Calculated properties

- MgNi₂In₄ (No. 166), (101̄1) face, 3.7 Å thick film: r2SCAN surface energy 0.85 J/m2
- Ru₃Ir (No. 44), (100) face, 4.1 Å thick film: PBEsol surface energy 3.63 J/m2
- YScAuAg (No. 99), (110) face, 7.3 Å thick film: r²SCAN+SOC surface energy 1.15 J/m2
- K₂AgAuS₂ (No. 12), (100) face, 12.1 Å thick film: PBEsol surface energy 0.24 J/m2
- BaRh₂GaAs (No. 107), (100) face, 6.3 Å thick film: HISS (remark: doubtful: it includes the strain energy of another functional's geometry) surface energy 1.20 J/m2
- ordered In₀.₆Al₀.₄P (No. 8), (010) face, 4.0 Å thick film: r²SCAN+D4 surface energy 0.76 J/m2
- ordered In₀.₈Ga₀.₂As (No. 119), (100) face, 6.4 Å thick film: HSE06 surface energy 0.59 J/m2
- MgAg8Sn2 (C2/m), (110) surface, 7.9 Å film: vdW-DF2 (remark: doubtful: it includes the strain energy of another functional's geometry) surface energy 0.62 J/m2
- Ca₂LaIr (No. 62), (001) face, 9.8 Å thick film: SCAN+rVV10 (remark: doubtful: it includes the strain energy of another functional's geometry) surface energy 0.89 J/m2
- Ba₅P₄ (No. 64), (001) face, 12.5 Å thick film: PBEsol surface energy 0.44 J/m2
- Nb₆FeAs₂ (No. 189), (101̄0) face, 18.3 Å thick film: r2SCAN surface energy 1.76 J/m2
- Pd₃Au₈ (No. 12), (100) face, 8.6 Å thick film: r²SCAN+D3(BJ) (remark: doubtful: it includes the strain energy of another functional's geometry) surface energy 1.76 J/m2